[r²SCAN, against HSE06's band edges] 4H-SiC (P63mc), Pt on Si's site: donor level below the CBM = 1.79 eV, acceptor ionisation energy (E_A − E_V) = 1.86 eV
[r²SCAN, against HSE06's band edges] ZnMoO4 (zinc molybdate) (#2), Li_i: donor level below the CBM = 1.26 eV, min(E_T − E_V, E_C − E_T) for the deepest defect level = 1.26 eV
[r²SCAN, against HSE06's band edges] La4Bi2O9 (P1), Ge on Bi's site: donor level below the CBM = 1.35 eV, acceptor ionisation energy (E_A − E_V) = 2.26 eV, min(E_T − E_V, E_C − E_T) for the deepest defect level = 1.35 eV
[r²SCAN, against HSE06's band edges] Cd4OS3 (Pmn21), P on S's site: donor level below the CBM = 0.89 eV, acceptor ionisation energy (E_A − E_V) = 1.08 eV
[r²SCAN, against HSE06's band edges] Pb3ZrTi2O9 (Pmm2), Tl on Pb's site: donor level below the CBM = 2.68 eV, min(E_T − E_V, E_C − E_T) for the deepest defect level = 0.71 eV, acceptor ionisation energy (E_A − E_V) = 0.71 eV, classical barrier for nonradiative carrier capture = 0.94 eV, E_peak of the acceptor emission = 1.89 eV
[r²SCAN+rVV10, against HSE06's band edges] ordered Mg0.5Zn0.5SnAs2 (#82), Ni_i: donor level below the CBM = 0.66 eV, min(E_T − E_V, E_C − E_T) for the deepest defect level = 0.31 eV
[r²SCAN+rVV10, against HSE06's band edges] W(N3)6 (tungsten hexaazide) (#147), S_i: donor level below the CBM = 0.86 eV, min(E_T − E_V, E_C − E_T) for the deepest defect level = 0.86 eV
[r²SCAN, against HSE06's band edges] Cu2MgSiS4 (#31), Cl_i: donor level below the CBM = 2.48 eV, acceptor ionisation energy (E_A − E_V) = 1.16 eV, min(E_T − E_V, E_C − E_T) for the deepest defect level = 1.16 eV
[r²SCAN, against HSE06's band edges] Na3TcN3 (P21/c), interstitial H: donor level below the CBM = 1.04 eV, min(E_T − E_V, E_C − E_T) for the deepest defect level = 1.04 eV, acceptor ionisation energy (E_A − E_V) = 2.00 eV
[a hydrogen-like model (on r²SCAN+rVV10's band mass)] ordered AgInSe1.5S0.5 (#5), Zn_i (remark: a hydrogen-like estimate): donor level below the CBM = 0.01 eV, min(E_T − E_V, E_C − E_T) for the deepest defect level = 0.05 eV
[r²SCAN, against HSE06's band edges] Sr2GeO4 (strontium orthogermanate) (#33), Ag_i: donor level below the CBM = 1.50 eV, acceptor ionisation energy (E_A − E_V) = 3.97 eV, min(E_T − E_V, E_C − E_T) for the deepest defect level = 1.50 eV
[r²SCAN+rVV10, against HSE06's band edges] MgTe (F-43m), In on Mg's site: donor level below the CBM = 1.01 eV, acceptor ionisation energy (E_A − E_V) = 2.41 eV, min(E_T − E_V, E_C − E_T) for the deepest defect level = 1.01 eV
[r²SCAN, against HSE06's band edges] Zr5Ti7O24 (#7), Cu_i: donor level below the CBM = 0.69 eV, min(E_T − E_V, E_C − E_T) for the deepest defect level = 2.05 eV
[r²SCAN+rVV10, against HSE06's band edges] wurtzite indium(III) antimonide, P_i: donor level below the CBM = 0.09 eV, min(E_T − E_V, E_C − E_T) for the deepest defect level = 0.09 eV
[a hydrogen-like model (on r²SCAN+rVV10's band mass)] CdSb2 (#98), Hg_i (remark: a hydrogen-like estimate): donor level below the CBM = 0.00 eV, min(E_T − E_V, E_C − E_T) for the deepest defect level = 0.02 eV
[r²SCAN, against HSE06's band edges] SrCa2O3 (P-3m1), interstitial C: donor level below the CBM = 2.52 eV, acceptor ionisation energy (E_A − E_V) = 3.70 eV, min(E_T − E_V, E_C − E_T) for the deepest defect level = 2.48 eV